Simulation summary

single Pt atom adsorbed at an A-type, square-microfaceted step of Zr(0001) by PBEsol (remark: the same calculation in r2SCAN+rVV10 missed its lab check on barriers) → hopping activation energy on the upper side of the step, on the terrace 0.365 eV, diffusion barrier for hopping along the lower step edge 0.511 eV, step-down diffusion barrier via the hopping mechanism, relative to the upper-edge site 1.323 eV, EES (hopping), descent saddle relative to terrace saddle 1.083 eV, energy barrier for an adatom at the upper step edge to descend by exchange with a step-edge atom 0.222 eV, excess energy of the exchange-descent transition state over the terrace-diffusion transition state -0.018 eV
low-density amorphous structure of InGaZnO4 at 5.24 grams per cubic centimetre, O atom (bonded to 1 In, 2 Ga and 1 Zn; 3.77 Å from the defect) at interstitial H (charge -1; as a hydroxyl; nearest metals Zn at 2.6 Å, In at 2.7 Å, Ga at 3.4 Å, Ga at 3.5 Å and Zn at 3.6 Å) by r²SCAN (remark: such values missed their lab check; a learned potential made the glass; metals trap two of the electrons, and in HSE06 such forms are almost never as stable as charge +1; includes a lasting rearrangement of the glass) → C_Q(¹⁷O) -3.42 MHz, quadrupolar asymmetry 0.33
a-Y2O3, reaction Y-O + H2 → Y-H + H-O of one molecule with one Y-O bond, breaking one 2.32 Å bond, chosen for its low saddle-point energy, between an attacked Y with 6 O ligands and a leaving O linking 3 Y at 96° and 131° to the bond by r²SCAN on r²SCAN+rVV10 geometries (remark: barely checked against measurements; a learned potential made the glass; other bonds change too; probably about 0.2 eV too low, to judge by coupled cluster on molecules; the search is unsure in glasses with a metal) → energy of the activated complex relative to the free gas and the bare glass 0.37 eV
monoclinic HfO2, Te replacing O, charge +1, spin 1/2, on the O site with 3 Hf at a mean 2.08 Å, about C1 symmetry, nucleus: O with 4 Hf at 2.17 to 2.26 Å, 2.85 Å from the atom with the most spin by HSE06 (remark: this charge is never the stable one) → smallest-magnitude principal value of the ¹⁷O hyperfine tensor -24.0 MHz, ¹⁷O HFC principal value Aii (second largest in magnitude) -24.0 MHz, ¹⁷O A-tensor eigenvalue of largest magnitude -47.9 MHz, core-polarization contribution to the ¹⁷O isotropic hyperfine coupling constant 6.29 MHz
monoclinic O2Zr, As replacing O, at the O site with 3 Zr neighbors (average distance 2.09 Å), spin moment 1 μB in the +2 charge state and 0 μB in the +1 charge state by HSE06 (remark: it has rearranged away from the named sites; one charge is never the lowest (negative U); such energies were too low in their lab check) → vertical optical emission energy, conduction band to defect, charge +2 before capture 1.63 eV, vertical photoionisation energy for electron release from charge state +1 3.58 eV
beta-Ga2O3 (C2/m, monoclinic), C-Ge pair (C(O)–Ge(Ga)), charge 0, spin 1/2, on the Ga site with 4 O at a mean 1.84 Å and the O site with 3 Ga at a mean 1.87 Å, about C1 symmetry, nucleus: O with 1 Ge at 1.79 Å and 2 Ga at 1.98 to 2.03 Å, 2.97 Å from the atom with the most spin by DD-PBE0 on HSE06 geometries (remark: the sign means little, as η is near 1) → electric quadrupole interaction constant eQV_zz/h of O-17 5.54 MHz
Mo (Im-3m, cubic), P substituting for Mo at a ⟨100⟩ edge dislocation, b = ⟨100⟩, line direction ⟨011⟩, slip plane (011), defect spacing of 8.9 Å along the line by PBEsol (remark: the same calculation in r2SCAN missed its lab check in other metals) → segregation energy to the dislocation, sign chosen so that positive means attraction 2.61 eV
amorphous In2O3, defect-free, melt-quenched sample 5 by HSE06 ΔSCF on r²SCAN geometries (remark: such values missed their lab check; a learned potential made the glass) → Δ[EB(O 1s) − EB(In 3d)] (mean binding energies, relative to crystalline In2O3) -0.15 eV
CO adsorbed on α-Al2O3(0001) fluorinated to 5.1 terminal (μ1) F and 5.1 bridging F per nm², undissociated, 0.73 molecules/nm² by r²SCAN+rVV10 (remark: not checked against measurements) → E_slab+ads − E_slab − E_ads,free -0.44 eV
amorphous indium-zinc oxide (1:3 In:Zn), In atom (bonded to 5 O; 2.45 Å from the defect) at interstitial H (charge -1; as a hydroxyl; nearest metals In at 2.4 Å, In at 2.5 Å, Zn at 2.6 Å, Zn at 2.8 Å and In at 3.0 Å) by HSE06 on r²SCAN geometries (remark: such values missed their lab check, which had only other elements; a learned potential made the glass; it may ionize in a larger cell; metals trap two of the electrons, and in HSE06 such forms are almost never as stable as charge +1) → ¹¹⁵In quadrupole coupling C_Q (eQV_zz/h) -173 MHz
amorphous 2:1:3 indium-gallium-zinc oxide, 10 O atoms (those within 4 Å of the defect) at an O vacancy (charge +2; the missing O was bonded to 2 Ga and 2 Zn; nearest metals Ga at 2.1 Å, Zn at 2.2 Å, Zn at 2.4 Å, Ga at 2.4 Å and Zn at 3.2 Å) by r²SCAN (remark: not checked against measurements; a learned potential made the glass; without the cell's charged background, about 0.2 eV higher per unit of positive charge) → mean initial-state chemical shift in O 1s binding energy with respect to the same sites in the defect-free host 0.32 eV
hexagonal La2O3 (P-3m1, trigonal), Cr replacing La, μ_tot(q = +1) = 2 μB, μ_tot(q = 0) = 3 μB by HISS (remark: such values missed their lab check) → vertical optical emission energy, conduction band to defect, charge +1 before capture 1.06 eV, vertical photoionisation energy for electron release from charge state 0 4.64 eV
gaseous BH2Ph, name: phenylborane by G0W0@ωB97X-D3(BJ)//ωB97X-D3(BJ) (remark: not checked against measurements) → negative of the energy of occupied level 13 relative to vacuum, counted from the highest, degenerate levels grouped 23.7 eV, negative of the energy of occupied level 14 relative to vacuum, counted from the highest, degenerate levels grouped 26.5 eV
Ru(dmbd)(CO)3* → Ru(CH3C(CH)C(CH2)CH3)(CO)3* + H* on Ru(0001) at 3.8 NH per nm² precoverage, 1.59 nm² cell, dmbd: 2,3-dimethylbutadiene by r²SCAN+rVV10//rev-vdW-DF2 (remark: the same calculation in rev-vdW-DF2 missed its lab check on clean surfaces' barriers; a ligand is bound by another atom than usual; DFT didn't follow the whole path) → forward barrier Ea,fwd, referenced to the adsorbed reactant 0.59 eV
amorphous In-Ga-Zn oxide (In:Ga:Zn = 3:2:1), Ga atom (bonded to 4 O; 2.85 Å from the defect) at interstitial H (charge -1; as a hydroxyl; nearest metals In at 2.6 Å, Ga at 2.6 Å, In at 2.6 Å, In at 2.6 Å and Ga at 2.9 Å) by LAK on r²SCAN geometries (remark: such values missed their lab check; a learned potential made the glass; it may ionize in a larger cell; metals trap two of the electrons, and in HSE06 such forms are almost never as stable as charge +1; the sign means little, as η is near 1) → quadrupole interaction constant C_Q of the ⁷¹Ga nucleus 18.8 MHz
AsGa, Si-vacancy pair (Si(Ga)–V(Ga)), charge -1, spin 1/2, about C1 symmetry, nucleus: Si with 4 As at 2.35 to 2.41 Å, part of the defect, 4.67 Å from the atom with the most spin by r²SCAN on HSE06 geometries → Voronoi spin population of the atom 0.000 electrons
bare In0.5Ga0.5As(110), C atom (bonded to 3 H and N; one of 4 alike) of intact adsorbed SiMe2(NMe2)2, coverage 0.69 per nm² by PBEsol ΔSCF on r²SCAN+rVV10 geometries (remark: not checked against measurements; the alloy is an ordered stand-in) → C 1s core-level shift with respect to C bound to 3 H and N in gaseous bis(dimethylamino)dimethylsilane -0.25 eV
GaN, Mn-H pair (Mn(Ga)–H(i)), charge +1, spin 2, about Cs symmetry, nucleus: Ga with 4 N at 1.92 to 1.99 Å, 2.78 Å from the atom with the most spin by DD-PBE0 on HSE06 geometries → CQ(⁶⁹Ga) 18.6 MHz, Voronoi spin population of the atom 0.005 electrons
cubic diamond (C), substitutional Ni dopant, charge -1, spin 3/2, about Td symmetry, nucleus: C with 3 C at 1.50 Å and 1 Ni at 1.77 Å, 1.77 Å from the atom with the most spin, mean of 4 alike by HSE06 → ¹³C Fermi contact term a 14.5 MHz, ¹³C anisotropic hyperfine parameter b (A∥ = a + 2b) 10.5 MHz, Voronoi spin population of the atom 0.245 electrons, s-projected spin magnetization within the atom's PAW sphere 0.011 electrons, p-projected spin magnetization within the atom's PAW sphere 0.151 electrons
Si2CN4 (Aea2), Cu on C's site by HSE06 (remark: this method missed its lab check) → highest stable defect charge state 1 e
SiH3Cl on CH2CHCH2-covered, Si-terminated NiSi2(111) (CH2CHCH2 coverage 5.2 nm⁻²), A = 1.15 nm² by RPBE//rev-vdW-DF2 (remark: the same calculation in rev-vdW-DF2 missed its lab check on clean surfaces; the surface itself rearranges; the layer has a lower arrangement that the search missed; the search may have missed a lower arrangement of the layer) → chemisorption or physisorption energy (negative if bound) 0.15 eV, coverage-induced change in adsorption energy from the clean surface (positive if weaker) 0.00 eV
Ni(CO)4 adsorbed on Ni-terminated δ-Ni2Si(100) (axes b < a < c) precovered with 22.9 Ni per nm², A = 1.05 nm² by RPBE//rev-vdW-DF2 (remark: the same calculation in rev-vdW-DF2 missed its lab check on clean surfaces; it may split as it lands) → chemisorption or physisorption energy (negative if bound) -1.05 eV
GaP, N-H pair (N(P)–H(i)), charge +1, C3v symmetry, local vibrational mode: the 3rd highest of 4, 2-fold degenerate by r²SCAN → mode kinetic energy fraction on the defect N 0.81, mode kinetic energy fraction on the defect H 0.07, fraction of the mode's kinetic energy on a Ga atom 2.06 Å from the defect's N atom (largest fraction among 3 such atoms) 0.02, 2nd highest kinetic energy distribution (KED) fraction among the 3 gallium atoms 2.06 Å from the defect's nitrogen 0.02, 3rd highest kinetic energy distribution (KED) fraction among the 3 gallium atoms 2.06 Å from the defect's nitrogen 0.02
the gas-phase dissociative electron attachment e⁻ + Sc(tBu)Cl2 → Sc(tBu)Cl + Cl⁻ by ωB97M-V//ωB97X-D3(BJ) (remark: not checked against measurements) → 0 K thermochemical limit for the reaction 1.78 eV
Si2N2O (Cmc21), Cr on Si's site, charge -2, spin 2, about C1 symmetry, nucleus: Si with 1 O at 1.65 Å and 3 N at 1.65 to 1.76 Å, 3.22 Å from the atom with the most spin by HSE06 (remark: the isotropic part lacks core polarization) → eigenvalue of A(²⁹Si) closest to zero -5.55 MHz, ²⁹Si A-tensor principal component of second-largest magnitude -5.79 MHz, largest-magnitude principal component of A(²⁹Si) -7.28 MHz
bare anatase TiO2(101), ordered monolayer of the carboxylic acid C7H5F9O2 (R-COOH → RCOO* + H*, R = 1H,1H,2H,2H-perfluorohexyl, H* on a surface anion), 2.58 molecules per nm², 1 per cell by optB88-vdW on rev-vdW-DF2 geometries (remark: not checked against measurements) → average reaction energy per adsorbate (uncoated surface and gas as reference, negative = favourable) -2.16 eV
TiSi2 (Cmcm), I migration by the interstitial mechanism, at rest I takes a site of Si and pushes that atom out by PBEsol on rescaled r²SCAN geometries (remark: not checked against measurements; the lowest interstitial has a host atom off its site, which may take a high barrier to reach; the small cell strains the interstitial, raising its energy; the small cell strains the saddle, raising its energy; a lower path may have been missed; reaching this path from the most stable site may cost more) → Em (3D diffusion, without ZPE) 3.03 eV, ZPE-corrected 3D migration barrier (ZPE from r2SCAN) 3.02 eV
solid Sn3(Me)6S3, crystal of discrete molecules, P43212, 4 f.u. per primitive cell by r²SCAN-D4//rev-vdW-DF2 (remark: the same calculation in rev-vdW-DF2 missed its lab check on differences between like compounds; melting and decomposition are ignored; this method overstates metal-organics' vapor pressures, on average over tenfold) → common logarithm of the equilibrium vapor pressure in Pa at 25 °C -0.6, common logarithm of the equilibrium vapor pressure in Pa at 75 °C 2.0, common logarithm of the equilibrium vapor pressure in Pa at 125 °C 3.9, common logarithm of the equilibrium vapor pressure in Pa at 175 °C 5.4, T_sub at a vapor pressure of 1 Torr 351 K
adsorbate-free Ir(111), surface Ir atom (bonded to 9 Ir, and to 2 C of the adsorbate; 0.2 Å above the adsorbate-free surface's top heavy atom; one of 2 alike) beside the adsorbed product of the step Ru(EtCp)2 → Ru(EtCp)* + EtCp*, at a coverage of 0.98/nm² by r²SCAN on r²SCAN+rVV10 geometries (remark: the product may have lower forms) → ground-state Bader charge of Ir 0.06 e, Bader charge on core-ionised Ir, counting the hole's positive charge -0.10 e
MgO, N-N pair (N(O)–N(O)), charge +2, spin 1, about D2h symmetry, nucleus: O with 6 Mg at 2.06 to 2.17 Å, 3.41 Å from the atom with the most spin, mean of 8 alike by r²SCAN on HSE06 geometries → electric quadrupole interaction constant eQV_zz/h of O-17 -0.84 MHz, Voronoi spin population of the atom 0.003 electrons
(0001)-oriented wurtzite-phase ZnO, surface-hydroxylated to 5.6 bridging OH groups/nm², surface O atom (bonded to H and Zn, and to Sn of the adsorbate; donating an H bond to O; 0.6 Å above the adsorbate-free surface's top heavy atom) beside the adsorbed product of the step O-H* + Sn(iPr)(NMe2)3 → O-Sn(iPr)(NMe2)2* + HNMe2, at a coverage of 0.92/nm² by r²SCAN ΔSCF on r²SCAN+rVV10 geometries (remark: its lab check passed, but had no case like this; the slab has an unscreened polarization field; the product may have lower forms) → final-state term of ΔEB(O 1s) relative to the substrate peak 0.87 eV
reaction Rh(hfac)(CO)2* → Rh(CO)2* + hfac* on Rh(211) precovered with 5.6 Al per nm², 1.78 nm² cell, hfac: hexafluoroacetylacetonate by harmonic transition-state theory on optB88-vdW//rev-vdW-DF2 (remark: the same calculation in rev-vdW-DF2 missed its lab check on clean surfaces' barriers; may be too fast, as any rise to the separated fragments isn't counted; DFT didn't follow the whole path) → log₁₀ of the surface reaction probability per collision from the gas phase at 300 °C 0.0